Calculated properties

## cubic rhenium(VI) oxide, fluorine-on-oxygen substitution, 1 in every 24 substituted
PBE results
remark: doubtful
density of states within about 0.4 eV of the Fermi level: 0.268 states/eV per atom

## tin germanide SnGe$_3$ (space group P3m1, trigonal), neutral germanium vacancy (next to 1 Ge and 3 Sn), 36-atom simulation cell
PBE results
density of states within about 0.4 eV of the Fermi level: 0.218 states/eV per atom

## titanium cobalt nickel silicide Ti$_2$CoNiSi$_2$ (space group Pmn2$_1$, orthorhombic)
PBE results
remark: doubtful: the average over energy may be far from the value at the Fermi level itself, and can even change the other way
density of states within about 0.4 eV of the Fermi level: 0.715 states/eV per atom

## hafnium zirconium nitride HfZr$_3$N$_4$ (space group R$\bar{3}$m, rhombohedral)
PBE results
density of states within about 0.4 eV of the Fermi level: 0.305 states/eV per atom

## intermetallic LiAg$_3$ (space group P6$_3$/mmc, hexagonal), copper-on-lithium substitution, dopant: Cu, 25%
r2SCAN results
remark: doubtful
density of states within about 0.4 eV of the Fermi level: 0.271 states/eV per atom

## AuSb2 (space group Pa-3)
r2SCAN results
density of states within about 0.4 eV of the Fermi level: 0.394 states/eV per atom

## Nb$_2$SC MAX phase, phosphorus-on-carbon substitution, 1 in every 8 substituted
PBEsol results
density of states within about 0.4 eV of the Fermi level: 0.487 states/eV per atom

## intermetallic PtCuAl$_3$ (space group P$\bar{3}$m1, trigonal), cobalt-on-aluminum substitution (next to 6 Al, 1 Cu and 4 Pt), 1 in every 18 substituted
PBE results
density of states within about 0.4 eV of the Fermi level: 0.291 states/eV per atom
spin polarisation near the Fermi level: -31.53 %
net spin moment of the cell: 1.884 μB
largest spin moment on one atom: 1.622 μB

## Hf$_3$CN$_2$ (space group P2/m, monoclinic), oxygen-on-nitrogen substitution (site 1 of 3), dopant: O, 25%
PBEsol results
density of states within about 0.4 eV of the Fermi level: 0.277 states/eV per atom

## Pd$_2$Ni$_2$SiGe$_3$ (space group Pm, monoclinic), at a (001) biaxial strain of +3%, indices referred to the ordered structure's axes
r2SCAN results
density of states within about 0.4 eV of the Fermi level: 0.275 states/eV per atom

## hafnium titanium tantalum silicide HfTi$_2$TaSi$_8$ (space group Pm, monoclinic), magnesium-on-titanium substitution (site 2 of 2), 1 in every 4 substituted
optB88-vdW results
density of states within about 0.4 eV of the Fermi level: 0.314 states/eV per atom

## platinum (Pt), neutral interstitial oxygen atom, 27-atom simulation cell
PBE results
density of states within about 0.4 eV of the Fermi level: 1.341 states/eV per atom

## Ti4CN (space group Cmmm), W substituting for Ti (next to 2 C and 1 N), 1 in 16
PBEsol results
density of states within about 0.4 eV of the Fermi level: 0.530 states/eV per atom

## hafnium titanium nitride HfTi$_3$N$_2$ (space group Pmn2$_1$, orthorhombic), carbon-on-nitrogen substitution (next to 2 Hf and 4 Ti), dopant: C, 12.5%
r2SCAN results
density of states within about 0.4 eV of the Fermi level: 0.471 states/eV per atom

## NbMoN2 (space group Pmm2), neutral N vacancy (next to 2 Mo and 4 Nb), 32-atom cell
r2SCAN results
density of states within about 0.4 eV of the Fermi level: 0.374 states/eV per atom

## tantalum niobium nitride TaNbN (space group P31m, trigonal), carbon-on-nitrogen substitution (site 2 of 2), 1 in every 9 substituted
PBEsol results
density of states within about 0.4 eV of the Fermi level: 0.366 states/eV per atom

## ScZn3 (space group P63/mmc), Hf substituting for Sc, 25% Hf
SCAN results
density of states within about 0.4 eV of the Fermi level: 0.400 states/eV per atom

## iridium rhodium platinum oxide IrRhPt$_2$O$_8$ (space group Immm, orthorhombic)
SCAN results
density of states within about 0.4 eV of the Fermi level: 0.375 states/eV per atom
spin polarisation near the Fermi level: -2.02 %
largest spin moment on one atom: 0.523 μB

## TaNbS4 (space group P-3m1), Br substituting for S (site 1 of 4), 12.5% Br
r2SCAN results
density of states within about 0.4 eV of the Fermi level: 0.477 states/eV per atom

## intermetallic Fe$_2$Cu$_4$PtNi (space group Amm2, orthorhombic)
PBEsol results
density of states within about 0.4 eV of the Fermi level: 0.784 states/eV per atom
spin polarisation near the Fermi level: -59.77 %
largest spin moment on one atom: 2.807 μB
energy of mixing from Fe6PtNi and Cu6PtNi in the P-6m2 structure: 52.35 meV/atom

## Si2CGe (space group P-4m2)
PBEsol results
density of states within about 0.4 eV of the Fermi level: 0.201 states/eV per atom

## CoNi$_3$Ge$_2$Si$_2$ (space group Pm, monoclinic)
PBE results
density of states within about 0.4 eV of the Fermi level: 0.338 states/eV per atom

## GeSi$_2$C$_2$Sn (space group P3m1, trigonal)
TPSS results
density of states within about 0.4 eV of the Fermi level: 0.122 states/eV per atom

## niobium tungsten selenide NbWSe$_4$ (space group P$\bar{6}$m2, hexagonal)
r2SCAN+D3(BJ) results
density of states within about 0.4 eV of the Fermi level: 0.394 states/eV per atom

## InLiO (space group P4/mmm), N substituting for O, 1 in 8
vdW-DF-cx results
density of states within about 0.4 eV of the Fermi level: 0.238 states/eV per atom

## ruthenium cobalt palladium silicide RuCoPd$_2$Si$_8$ (space group P2/m, monoclinic), neutral silicon-on-palladium antisite (site 1 of 2), 24-atom simulation cell
LDA results
density of states within about 0.4 eV of the Fermi level: 0.323 states/eV per atom

## L12 YPt$_3$ (space group Pm$\bar{3}$m, cubic)
LAK results
density of states within about 0.4 eV of the Fermi level: 0.572 states/eV per atom

## zirconium tungsten carbide Zr$_4$WC$_5$ (space group R$\bar{3}$m, rhombohedral), neutral carbon vacancy (site 3 of 3), 30-atom simulation cell
PBE results
density of states within about 0.4 eV of the Fermi level: 0.216 states/eV per atom

## aluminium (Al), silver on a lattice site, 1 in every 27 substituted
r2SCAN results
density of states within about 0.4 eV of the Fermi level: 0.327 states/eV per atom

## TaWS$_3$Te (space group P3m1, trigonal), nitrogen-on-sulfur substitution (site 3 of 3), dopant: N, 16.7%
PBE+D3(BJ) results
density of states within about 0.4 eV of the Fermi level: 0.324 states/eV per atom

## intermetallic YRuBi (space group F$\bar{4}$3m, cubic), neutral yttrium vacancy, 24-atom simulation cell
PBE results
density of states within about 0.4 eV of the Fermi level: 1.040 states/eV per atom

## RuIrO4 (space group Cmmm), Nb substituting for Ir, 1 in 4
r2SCAN results
density of states within about 0.4 eV of the Fermi level: 0.472 states/eV per atom